Ba(N3)2 [P21/m], (101) surface, ending in 2 N over N, from the bulk band edges by r2SCAN → electron affinity 2.6 eV
Mg2Sn2AsP3 [C2], (11-1) facet, outermost layer MgSnAsP, subsurface MgSnP2, from the bulk band edges by r²SCAN+rVV10 → electron affinity 4.1 eV
BaVO2(SeO3)F [Pbca], (100) surface, ending in O (out of BaO) over Se, O, 2 O, Ba (out of BaO), F, V, O, O, V, F and BaO, from the bulk band edges by r2SCAN → electron affinity 3.9 eV
CdZnS2 [I-42d], (001) facet, outermost layer Cd (out of CdZn), subsurface 2 S, from the bulk band edges by r2SCAN → electron affinity 3.7 eV
Cs2B12H12 [Fm-3], (111) surface, ending in 3 H over Cs, from the bulk band edges by r2SCAN → electron affinity 0.9 eV
SrSnF4 [P4/nmm], (102) facet, outermost layer F, subsurface F and F, from the bulk band edges by r²SCAN+rVV10 → electron affinity 2.8 eV
calcium borophosphate (CaBPO5) [P3121], (01-12) facet, outermost layer BO2, subsurface O, from the bulk band edges by r2SCAN → electron affinity 2.1 eV
Na3GaS3 [P21/c], (10-2) facet, outermost layer Na, subsurface Na and 2 S, from the bulk band edges by r2SCAN → electron affinity 1.1 eV
MnSb2Te4 [C2/m], (001) surface, ending in Te over Sb, from the bulk band edges by HSE06 → electron affinity 3.7 eV
Ca2CoSbO6 [P21/c], (10-1) facet, outermost layer 2 O, subsurface O, from the bulk band edges by HSE06 → electron affinity 4.2 eV
Bi2NiTiO6 [R3], (11-20) facet, outermost layer half a layer of O, subsurface O, from the bulk band edges by r²SCAN+U → electron affinity 2.9 eV
Sr2CaTeO6 [P21/c], (010) surface, ending in O over O and SrO, from the bulk band edges by r2SCAN → electron affinity 2.1 eV
monoclinic double perovskite Sr2ScNbO6, (010) facet, outermost layer 2 O, subsurface Sr2ScNbO2, from the bulk band edges by HSE06 → electron affinity 2.7 eV
Ba3SrMo4O16 [P1], (001) facet, outermost layer Ba, subsurface O and O, from the bulk band edges by HSE06 → electron affinity 1.1 eV
BaSrSeS [R3m], (21-34) facet, outermost layer BaSrSeS, subsurface BaSrSeS, from the bulk band edges by r²SCAN+rVV10 → electron affinity 2.2 eV
L21 Fe2NbAl, (110) facet, outermost layer Fe2NbAl, subsurface Fe2NbAl, from the bulk band edges by r2SCAN → electron affinity 4.0 eV